formula & symmetry & system & functional & remark & result \\
\hline
triclinic Re2SSe2Te & P-1 & two-dimensional structure, 2-layer slab & GW (G0W0 from r²SCAN) & - & computed energy gap 1.77 eV \\
Hf6CrSnPb & P-6 & - & PET-OMat-S (machine-learned potential) & - & Voigt–Reuss–Hill shear modulus 44.12 GPa; Young's modulus (Voigt–Reuss–Hill average) 115.4 GPa; highest phonon frequency at q = 0 for the cell used in the calculation 273.4 cm-1; energy relative to the composition-weighted average of Hf6CrSn2 and Hf6CrPb2 in their P-62m forms 0.256 meV/atom; polycrystalline Poisson's ratio ν (Hill average) 0.308; aggregate compressional wave velocity VP 3.572 km s⁻¹ \\
β′-Mg9Si5 & - & indium-on-silicon substitution (In(Si)) (site 3 of 3), 1 out of 10 & AM05 & doubtful: it includes the strain energy of another functional's geometry & substitutional energy 0.43 eV \\
monoclinic Nb2Ta2HfC5 & C2/m & - & MACE-MPA-0 (machine-learned potential) & - & incompressibility 339 GPa \\
tetragonal Pt2Fe & I4/mmm & (001) surface plane, t_film = 5.7 Å & DFT-LDA & doubtful: it includes the strain energy of another functional's geometry & E_surf 2.24 J/m² \\
PtZn2Al & P63/mmc & - & GGA-PBEsol & - & electronic density of states near the Fermi level (within about 0.4 eV) 0.224 states/eV per atom \\
La2CuZnSi2 & P-6m2 & - & r²SCAN & - & lattice parameter along the a axis 4.194 Å; lattice constant c 8.695 Å \\
triclinic Hg4SSe2Te & P1 & neutral mercury vacancy (V(Hg)) (next to 1 S, 1 Se and 2 Te), 32-atom host supercell & r²SCAN+D3(BJ)-ATM & - & computed energy gap between occupied and unoccupied states 0.000 eV \\
tetragonal MoV2Nb & P4/mmm & (110) surface plane, t_film = 6.5 Å & HSE12 & - & work function φ 4.84 eV \\
rhombohedral MoCu2Br6 & R-3 & two-dimensional structure, 1 layer thick & HSE03 & - & net magnetization 0.22 μB/atom \\
tetragonal Al3Fe2 & I4/mmm & (001) surface plane, t_film = 14.2 Å & r²SCAN & - & net magnetization 0.00 μB/atom \\
hexagonal Pd5Ir & P-6m2 & - & PET-MAD-S 1.6 (machine-learned potential) & - & Voigt–Reuss–Hill shear modulus 55.89 GPa; Young's modulus (Voigt–Reuss–Hill average) 152.7 GPa; second-order elastic constant C11 288.0 GPa; second-order elastic constant C12 164.5 GPa; second-order elastic constant C13 129.6 GPa; second-order elastic constant C33 293.8 GPa \\